Relaxed structures from a DFT study of the reaction SiH3Cl* → SiH3* + Cl* on Ni/Si-terminated NiSi(111) precovered with 6.9 Cl per nm²

They can include metastable forms and reference structures, such as a clean host or a free molecule. Learned potentials proposed many of the starting structures, and made any amorphous part.

A slab (Cl8Ni42Si48), relaxed in rev-vdW-DF2 with the first 51 atoms held:
98
Lattice="12.2077 0 0 -3.6401 9.4845 0 0 0 25" pbc="T T F"
Si 10.925 0.632 6
Si 5.643 3.794 6
Si 0.36 6.955 6
Ni 10.224 2.833 6.214
Ni 4.942 5.995 6.214
Ni -0.341 9.156 6.214
Si 5.426 0.475 6.349
Si 0.144 3.637 6.349
Si 7.069 6.798 6.349
Si 1.746 1.488 6.425
Si 8.671 4.65 6.425
Si 3.389 7.811 6.425
Ni 3.874 2.291 6.56
Ni -1.409 5.453 6.56
Ni 5.516 8.614 6.56
Si 8.455 1.331 6.774
Si 3.172 4.492 6.774
Si -2.11 7.654 6.774
Ni 6.365 2.25 7.511
Ni 1.083 5.412 7.511
Ni 8.008 8.573 7.511
Ni -0.119 1.743 7.78
Ni 6.806 4.905 7.78
Ni 1.523 8.066 7.78
Si 9.998 2.662 8.517
Si 4.716 5.824 8.517
Si -0.567 8.985 8.517
Ni 2.372 1.702 8.731
Ni 9.297 4.863 8.731
Ni 4.015 8.025 8.731
Si 6.102 0.357 8.942
Si 4.499 2.505 8.866
Si 0.82 3.518 8.942
Si -0.783 5.667 8.866
Si 7.745 6.68 8.942
Si 6.142 8.828 8.866
Ni 8.229 1.16 9.077
Ni 2.947 4.321 9.077
Ni -2.336 7.483 9.077
Si 0.603 0.2 9.291
Si 7.528 3.361 9.291
Si 2.246 6.522 9.291
Ni 10.721 1.119 10.028
Ni 5.438 4.28 10.028
Ni 0.156 7.441 10.028
Ni 4.236 0.612 10.296
Ni -1.046 3.773 10.296
Ni 5.879 6.934 10.296
Si 2.147 1.531 11.033
Si 9.072 4.692 11.033
Si 3.789 7.854 11.033
Ni 6.701 0.581 11.222
Ni 8.369 6.899 11.191
Ni 1.403 3.735 11.31
Si 8.846 1.347 11.415
Si 5.175 2.391 11.407
Si 3.561 4.502 11.416
Si -0.112 5.559 11.364
Si -1.708 7.685 11.418
Si 6.797 8.709 11.483
Ni -3.255 9.464 11.536
Ni 7.318 3.205 11.606
Ni 2.051 6.358 11.619
Si 1.35 8.548 11.743
Si -0.327 2.192 11.778
Si 6.618 5.405 11.763
Ni 9.742 3.142 12.633
Ni 4.481 6.288 12.638
Ni -0.777 9.379 12.718
Ni 3.275 2.539 12.816
Ni -1.978 5.775 12.812
Ni 4.871 8.91 12.862
Ni 0.503 5.516 13.505
Si 8.236 6.691 13.546
Ni 5.726 2.477 13.595
Ni 7.439 8.882 13.681
Si 0.955 0.334 13.821
Si 4.277 4.269 13.937
Ni 6.449 5.021 13.917
Ni 1.375 8.078 13.895
Si 9.504 1.156 13.971
Ni -0.572 1.919 13.964
Si 7.852 2.995 13.981
Si 2.597 5.953 14.044
Si -0.853 7.377 14.007
Si 1.371 3.339 14.076
Si 6.863 0.498 14.199
Si 4.298 0.851 14.25
Si -1.116 4.15 14.248
Si 5.874 7.289 14.253
Cl 7.568 4.188 15.808
Cl 2.27 7.082 15.874
Cl -1.431 7.504 16.018
Cl 1.79 3.357 16.173
Cl 7.278 0.523 16.299
Cl 3.916 0.904 16.283
Cl -1.478 4.062 16.29
Cl 5.677 7.245 16.323
